We ran HSEsol on Cd16Zn15InPTe31 in No. 8 and found that its cell volume per atom is 30.8 Å3/atom.
We ran r2SCAN on NaPd2PtGeSi in No. 44 and found that its net spin moment is 0.00 μ_B/atom.
When Li2MnZrO4 in No. 119 is calculated with r²SCAN+U, the D_calc is 4.45 g/cc and the decomposition energy (negative if stable) is 19 meV per atom.
When CsW4Ni20Cu4Te4 in No. 123 is calculated with r²SCAN+rVV10, the bulk modulus B is 65 GPa.
When La3Mg3HfTaO12 in No. 206 is calculated with a learned potential, on slabs that it relaxed and DFT didn't, the average surface energy of the equilibrium crystal shape from slabs relaxed with a machine-learned potential rather than DFT is 1.64 J/m^2, the area fraction of the dominant facet family in the Wulff shape (MLIP-relaxed slabs, no DFT relaxation) is 41 %, the flatness of the Wulff polyhedron based on surface slabs relaxed only with a machine-learned force field is 1, the elongation of the equilibrium crystal shape from slabs relaxed with a machine-learned potential rather than DFT is 1 and the sphericity Ψ of the Wulff construction from slabs optimized with a machine-learned interatomic potential and not with DFT is 0.97.
We ran r2SCAN on SrMgHgAs2 in No. 156 and found that its D_calc is 6.05 g/cc, its decomposition energy (negative if stable) is 5 meV per atom, its cohesive energy is 2.79 eV/atom and its density of states at the Fermi level is 0.00 per eV per atom.
In the lab, Lu2Si2O7 (C2/m) shows a refractive index of 1.74 (Ce-doped). We ran r²SCAN, of the electrons alone, at long wavelengths on Lu2Si2O7 in Fd-3m and found that its birefringence Δn is 0.000 and its index of refraction (n) is 1.954.
When the TaW2Co2NiB3(1 2 2) surface in No. 38 is calculated with r2SCAN, the E_surf is 3.12 J/m^2.
We ran DD-r²SCANH with spin-orbit coupling on caesium silver indium chloride double perovskite in No. 225 and found that its minimum direct energy gap less the fundamental gap with the dielectric-dependent hybrid DD-r²SCANH is 0.00 eV.
We ran r2SCAN on Ge11RuSi12O48 in C2 and found that its D_calc is 3.54 g/cc, its decomposition energy (negative if stable) is 91 meV per atom and its cohesive energy is 5.62 eV/atom.
We ran r²SCAN+rVV10 on Na8HgTe4 in P4/mmm and found that its calculated band gap is 1.62 eV.
When KBa2NiCl3 in No. 123 is calculated with r²SCAN+rVV10, the calculated band gap is 0.75 eV.
We ran r2SCAN on CuAu3Al2 in Pmc21 and found that its D_calc is 12.73 g/cc, its decomposition energy (negative if stable) is 9 meV per atom, its cohesive energy is 3.87 eV/atom and its density of states at the Fermi level is 0.22 per eV per atom.
When TaNb2C2HS in No. 164 is calculated with r2SCAN, the cell volume per atom is 12.3 Å3/atom.
We ran r2SCAN on Ni3Ga2Si4 in Immm and found that its bulk modulus B is 158 GPa.
We ran HSE06+D3 on RbNaLiCuTe2 in No. 115 and found that its heat of formation is -0.93 eV/atom.